1. VMo$_{3}$S$_{8}$ [No. 25], biaxial ε$_{∥}$ = +1%, (010) plane: GFN1-xTB (tight binding) (remark: doubtful: it relaxed to a cell whose proportions differ from the given one's by over 8%) calculated band gap 0.00 eV
2. Sn$_{4}$Ag$_{3}$Pd [No. 10]: PBE calculated band gap 0.00 eV
3. α-cristobalite SiO2 [P41212], +2.4% biaxial strain in the (001) plane: PBEsol+D3(BJ) calculated band gap 5.43 eV [experimental value: unstrained SiO2 (amorphous, fused silica): band gap = 9.0 eV (298 K)]
4. theta-TaN, biaxial ε$_{∥}$ = -4.5%, (0001) plane: PBEsol calculated band gap 0.00 eV [experimental value: unstrained TaN (ε, hexagonal, P-62m): band gap = 0 eV (a metal, no gap)]
5. Hf$_{2}$GeSiTe$_{2}$ [No. 115]: HSE06 calculated band gap 0.00 eV
6. AlCuTe$_{2}$ [No. 156], biaxial ε$_{∥}$ = -1%, (0001) plane: AM05 calculated band gap 0.00 eV [experimental value: unstrained AlCuTe2 (chalcopyrite, I-42d): band gap = 2.06 eV (300 K)]
7. TiSnMg$_{2}$O$_{6}$ [No. 25]: HSEsol calculated band gap 3.80 eV
8. Sc2TaNbRu4Si4 [Pm], +1.12% shear strain between [001] and [100]: PBE calculated band gap 0.00 eV
9. FeNi2ZnAl2 [Pm], -1% uniaxial strain along [001]: PBE calculated band gap 0.00 eV
10. In$_{2}$SeS, 2D form, biaxially strained in plane by +3%: RPBE calculated band gap 1.39 eV
11. SbGaPAs [No. 160]: PBE calculated band gap 0.00 eV
12. CsRbCl2 [P4/mmm]: RPBE calculated band gap 5.16 eV